DFT results

compound	case	functional	remark	energy above the polar Pca2_1 film [meV per formula unit]
antipolar orthorhombic (Pbca) Hf0.5Zr0.5O2 with Mg on 3.12% of the cation sites and compensating vacancies on 1.56% of the O sites	clamped to the polar phase's (001) plane at 0% biaxial strain, in its own lowest orientation, one quasi-random Zr16Hf15MgO63 cell	HSE06 on r²SCAN+rVV10 geometries	not checked against measurements	-6.8
Si-doped Pbcn HfO$_2$ (6.25 cat.% Si)	-3% biaxial strain relative to the polar phase's (001) plane, lowest-energy orientation for this phase, one Hf$_{30}$Si$_2$O$_{64}$ SQS cell	r²SCAN+rVV10	not checked against measurements	-38.8
HfO$_2$, polar orthorhombic phase (Pca21)	in-plane lattice fixed to the polar phase's (111) plane at +2% biaxial strain, most stable orientation of this phase	r²SCAN+rVV10	not checked against measurements	0.0
tetragonal polymorph of Hf$_{0.5}$Zr$_{0.5}$O$_2$ (P42/nmc) with cerium replacing 6.25% of the host cations	-3% biaxial strain relative to the polar phase's (001) plane, lowest-energy orientation for this phase, one Hf$_{15}$Zr$_{15}$Ce$_2$O$_{64}$ SQS cell	PBEsol	the same calculation in r2SCAN+rVV10 missed its lab check	1.4
antipolar Pbca-HfO$_2$ with 6.25% of the host cations replaced by aluminum and 1.56% of the oxygen sites left vacant to compensate	-1% biaxial strain relative to the polar phase's (111) plane, lowest-energy orientation for this phase, one Hf$_{30}$Al$_2$O$_{63}$ SQS cell	HSE06 on r²SCAN+rVV10 geometries	not checked against measurements	4.8
tetragonal (P42/nmc) Hf0.5Zr0.5O2 with Ga on 6.25% of the cation sites and compensating vacancies on 1.56% of the O sites	clamped to the polar phase's (001) plane at -2% biaxial strain, in its own lowest orientation, one quasi-random Hf15Zr15Ga2O63 cell	HSE06 on r²SCAN+rVV10 geometries	the same calculation in r2SCAN+rVV10 missed its lab check; the tetragonal cell is distorted, and is tetragonal only on average	1.0
Ce-doped Pbcn HfO$_2$ (6.25 cat.% Ce)	+2% biaxial strain relative to the polar phase's (111) plane, lowest-energy orientation for this phase, one Hf$_{30}$Ce$_2$O$_{64}$ SQS cell	LDA	not checked against measurements	84.6
antipolar orthorhombic (Pbca) Hf0.5Zr0.5O2 with Ge on 6.25% of the cation sites	clamped to the polar phase's (111) plane at -1% biaxial strain, in its own lowest orientation, one quasi-random Hf15Zr15Ge2O64 cell	r2SCAN	not checked against measurements	9.4
P21/c monoclinic phase of ZrO$_2$ with Gd dopants at 6.25% of cation sites and charge-neutralizing O vacancies at 1.56% of sites	-3% biaxial strain relative to the polar phase's (001) plane, lowest-energy orientation for this phase, one Zr$_{30}$Gd$_2$O$_{63}$ SQS cell	HSE06 on r²SCAN+rVV10 geometries	not checked against measurements; the monoclinic phase is strongly distorted	-31.1
antipolar Pbca-Hf$_{0.5}$Zr$_{0.5}$O$_2$ with 6.25% of the host cations replaced by scandium and 1.56% of the oxygen sites left vacant to compensate	+2% biaxial strain relative to the polar phase's (111) plane, lowest-energy orientation for this phase, one Hf$_{15}$Zr$_{15}$Sc$_2$O$_{63}$ SQS cell	PBEsol	not checked against measurements	-4.8
tetragonal (P42/nmc) Hf0.5Zr0.5O2 with Ca on 3.12% of the cation sites and compensating vacancies on 1.56% of the O sites	clamped to the polar phase's (111) plane at -1% biaxial strain, in its own lowest orientation, one quasi-random Zr16Hf15CaO63 cell	r²SCAN+rVV10	this method missed its lab check; the tetragonal cell is distorted, and is tetragonal only on average	29.0
Hf$_{0.5}$Zr$_{0.5}$O$_2$, polar orthorhombic phase (Pca21)	-2% biaxial strain relative to the polar phase's (111) plane, lowest-energy orientation for this phase, one Hf$_{16}$Zr$_{16}$O$_{64}$ SQS cell	PBEsol	not checked against measurements	-0.4
P21/c monoclinic phase of ZrO$_2$ with Sc dopants at 6.25% of cation sites and charge-neutralizing O vacancies at 1.56% of sites	+1% biaxial strain relative to the polar phase's (111) plane, lowest-energy orientation for this phase, one Zr$_{30}$Sc$_2$O$_{63}$ SQS cell	PBEsol	not checked against measurements	18.5
antipolar orthorhombic (Pbca) ZrO2 with Mg on 3.12% of the cation sites and compensating vacancies on 1.56% of the O sites	clamped to the polar phase's (001) plane at +1% biaxial strain, in its own lowest orientation, one quasi-random Zr31MgO63 cell	r2SCAN	not checked against measurements	-9.3
HfO$_2$ in the tetragonal P42/nmc structure with Ba replacing 3.12% of the cations, charge-balanced by vacancies on 1.56% of the O sites	+1% biaxial strain relative to the polar phase's (111) plane, lowest-energy orientation for this phase, one Hf$_{31}$BaO$_{63}$ SQS cell	HSE06 on r²SCAN+rVV10 geometries	the same calculation in r2SCAN+rVV10 missed its lab check; the tetragonal cell is distorted, and is tetragonal only on average	45.8
ZrO$_2$ in the tetragonal P42/nmc structure with Ca replacing 3.12% of the cations, charge-balanced by vacancies on 1.56% of the O sites	-3% biaxial strain relative to the polar phase's (111) plane, lowest-energy orientation for this phase, one Zr$_{31}$CaO$_{63}$ SQS cell	LDA	the same calculation in r2SCAN+rVV10 missed its lab check; the tetragonal cell is distorted, and is tetragonal only on average	-46.2
monoclinic (P21/c) Hf0.5Zr0.5O2 with La on 6.25% of the cation sites and compensating vacancies on 1.56% of the O sites	clamped to the polar phase's (111) plane at +1% biaxial strain, in its own lowest orientation, one quasi-random Hf15Zr15La2O63 cell	LDA	not checked against measurements	29.9
antipolar Pbca-Hf$_{0.5}$Zr$_{0.5}$O$_2$ with 6.25% of the host cations replaced by yttrium and 1.56% of the oxygen sites left vacant to compensate	+3% biaxial strain relative to the polar phase's (001) plane, lowest-energy orientation for this phase, one Hf$_{15}$Zr$_{15}$Y$_2$O$_{63}$ SQS cell	r²SCAN+rVV10	not checked against measurements	-27.4
polar orthorhombic (Pca21) ZrO2 with Ti on 6.25% of the cation sites	clamped to the polar phase's (001) plane at +2% biaxial strain, in its own lowest orientation, one quasi-random Zr30Ti2O64 cell	r2SCAN	not checked against measurements	-11.2
antipolar orthorhombic (Pbca) ZrO2	clamped to the polar phase's (001) plane at +2% biaxial strain, in its own lowest orientation	LDA	not checked against measurements	-21.1
antipolar Pbca-ZrO$_2$ with 6.25% of the host cations replaced by yttrium and 1.56% of the oxygen sites left vacant to compensate	+2% biaxial strain relative to the polar phase's (001) plane, lowest-energy orientation for this phase, one Zr$_{30}$Y$_2$O$_{63}$ SQS cell	r2SCAN	not checked against measurements	-11.6
antipolar orthorhombic (Pbca) ZrO2 with Ge on 6.25% of the cation sites	clamped to the polar phase's (001) plane at 0% biaxial strain, in its own lowest orientation, one quasi-random Zr30Ge2O64 cell	LDA	not checked against measurements	10.9
antipolar Pbca-HfO$_2$ with 3.12% of the host cations replaced by calcium and 1.56% of the oxygen sites left vacant to compensate	-1% biaxial strain relative to the polar phase's (001) plane, lowest-energy orientation for this phase, one Hf$_{31}$CaO$_{63}$ SQS cell	r2SCAN	not checked against measurements	-20.2
ZrO$_2$ in the tetragonal P42/nmc structure with Ba replacing 3.12% of the cations, charge-balanced by vacancies on 1.56% of the O sites	+1% biaxial strain relative to the polar phase's (001) plane, lowest-energy orientation for this phase, one Zr$_{31}$BaO$_{63}$ SQS cell	r²SCAN+rVV10	this method missed its lab check; the tetragonal cell is distorted, and is tetragonal only on average	30.5